Simulation summary

MgBa<sub>8</sub> (I4/mmm, No. 139) / DFT (PBEsol) / volume 53.6 Å³ per atom
Ag<sub>6</sub>GeSO<sub>8</sub> (I4<sub>1</sub>/amd, No. 141), substitutional Cd impurity at the Ag site (4-fold site), 1/12 substitution / DFT-LDA (remark: doubtful: it includes the strain energy of another functional's geometry) / substitution energy -1.20 eV
WIr2Pd (P-6m2), Pt substituting for Pd, under +0.75% of biaxial strain in the (0001) plane, 1 in 9 / LAK / density of states within about 0.4 eV of the Fermi level 0.645 states/eV per atom
BeRbCl<sub>3</sub> (C2/m, No. 12), neutral Cl vacancy (4-fold site), 30-atom host supercell, chemical potentials taken from the elemental phases / r2SCAN meta-GGA / formation energy 4.73 eV
Ag<sub>3</sub>GeS<sub>4</sub> (Pmn2<sub>1</sub>, No. 31) / DFT (PBEsol) / volume 21.5 Å³ per atom
(11-20) AlNb<sub>4</sub>GeC<sub>2</sub> surface (P-6m2, No. 187), t<sub>film</sub> = 4.7 Å / r2SCAN meta-GGA / surface energy 2.40 J/m²
TeSe<sub>2</sub> (R-3m, No. 166), sheet, 1 ML / HISS / computed band gap 1.02 eV
(110) FeTa<sub>5</sub> surface (P4/mmm, No. 123), t<sub>film</sub> = 6.7 Å / HISS (remark: doubtful: it includes the strain energy of another functional's geometry) / surface energy 2.78 J/m²
(010) Pd<sub>3</sub>Ti<sub>2</sub> surface (Cmcm, No. 63), t<sub>film</sub> = 9.4 Å / r2SCAN meta-GGA (remark: doubtful) / density of states within about 0.4 eV of the Fermi level 0.881 states/eV per atom
(110) GaFe<sub>5</sub> surface (C2/m, No. 12), t<sub>film</sub> = 10.4 Å / HISS / work function 3.66 eV
(100) Cs<sub>2</sub>SCl<sub>4</sub>Br<sub>2</sub> surface (I4/mmm, No. 139), t<sub>film</sub> = 11.1 Å / r2SCAN meta-GGA / computed band gap 2.26 eV
TlLi<sub>2</sub>Cl<sub>3</sub> (Immm, No. 71) / DFT (PBEsol) (remark: without LO-TO splitting) / highest zone-center phonon 343 cm⁻¹
Ag<sub>2</sub>Au<sub>9</sub>Mn (P4/mmm, No. 123) / r2SCAN meta-GGA (remark: not the ground state) / density of states within about 0.4 eV of the Fermi level 0.307 states/eV per atom / spin polarisation near the Fermi level -11.51 % / largest spin moment on one atom 4.473 μB
MgSc2Pd3 (P4/mmm), (110) surface, 9.3 Å film / r2SCAN+rVV10 / computed band gap 0.00 eV
AlB5N6 (C2), In substituting for B (site 2 of 3), 1 in 20 / HSE06 hybrid DFT (remark: doubtful: the cell isn't fully relaxed) / substitution energy 6.33 eV
Mg<sub>2</sub>BaGe<sub>2</sub> (I4/mmm, No. 139), substitutional Li impurity at the Mg site, 1/10 substitution / PET-OMat-S (machine-learned potential) / substitution energy -0.15 eV
(10-10) NiMoAs surface (P-62m, No. 189), t<sub>film</sub> = 5.2 Å / r2SCAN+rVV10 / work function 4.32 eV
GaTlF<sub>6</sub> (R-3, No. 148), neutral Tl vacancy, calculated in a cell of 32 atoms / MS-B86bl / net spin moment of the cell 3 μB / largest spin moment on one atom 0.379 μB
Mg4ZrTi3O12 (P-1) / r2SCAN meta-GGA (remark: doubtful: the cell and its end members may not have kept one structure) / energy of mixing from MgTiO3 and MgZrO3 in the Pnma structure 10.44 meV/atom
NaMgLaWO6 (C2/m), Pb substituting for Na, 1 in 4 / r2SCAN meta-GGA / lattice constant a 7.823 Å / lattice constant b 7.918 Å / lattice constant c 7.863 Å / mean distance from the doped site to its 4 nearest neighbours 2.624 Å / change in volume per atom 1.340 %
ordered Ba<sub>1.5</sub>Sr<sub>0.5</sub>Bi<sub>2</sub>O<sub>5</sub> (Pmc2<sub>1</sub>, No. 26) / r2SCAN meta-GGA / volume 21.0 Å³ per atom
W<sub>3</sub>TaSe<sub>5</sub>Te<sub>3</sub> (P3m1, No. 156), substitutional P impurity at the Se site (site 1 of 5), 1/15 substitution / rVV10 / density of states within about 0.4 eV of the Fermi level 0.366 states/eV per atom
Hf<sub>5</sub>C<sub>4</sub>N (C2/m, No. 12) / HSE06 hybrid DFT / density of states within about 0.2 eV of the Fermi level 0.121 states/eV per atom
MoPO5 (#85) / DFT (PBEsol) / largest spin moment on one atom 0.816 μB
ordered Hf<sub>0.375</sub>Zr<sub>0.625</sub>N (P-1, No. 2), neutral Zr vacancy (site 2 of 3), calculated in a cell of 32 atoms / r2SCAN+SOC / density of states within about 0.4 eV of the Fermi level 0.272 states/eV per atom
WTaS<sub>2</sub>Se<sub>2</sub> (P3m1, No. 156), neutral Se on the W site, calculated in a cell of 24 atoms / DFT-LDA / density of states within about 0.4 eV of the Fermi level 0.481 states/eV per atom
(100) ordered In<sub>0.4</sub>Ga<sub>0.6</sub>As<sub>0.6</sub>Sb<sub>0.4</sub> surface (Imm2, No. 44), t<sub>film</sub> = 8.5 Å / DFT-LDA (remark: doubtful: it includes the strain energy of another functional's geometry) / surface energy 0.59 J/m²
PtNi2Ga (I-4m2), (100) surface, 5.6 Å film / TASK / work function 4.61 eV
Al<sub>3</sub>Rh<sub>2</sub>Fe (P4/mmm, No. 123) / r2SCAN meta-GGA / lattice constant a 2.930 Å / lattice constant c 8.807 Å
(100) Sn<sub>2</sub>Mg<sub>2</sub>Sr surface (P4/nmm, No. 129), t<sub>film</sub> = 9.5 Å / r2SCAN+rVV10 / density of states within about 0.2 eV of the Fermi level 0.218 states/eV per atom
AlZr<sub>3</sub>C<sub>2</sub> MAX phase (P6<sub>3</sub>/mmc, No. 194), substitutional Ge impurity at the C site, doped with 25% germanium / DFT (PBEsol) / density of states within about 0.4 eV of the Fermi level 0.449 states/eV per atom
Sc2Co3Ga (R-3m), Zr substituting for Sc, 1 in 8 / TASK (remark: doubtful: a missing or small moment may come from starting with too little spin, or none) / density of states within about 0.4 eV of the Fermi level 1.122 states/eV per atom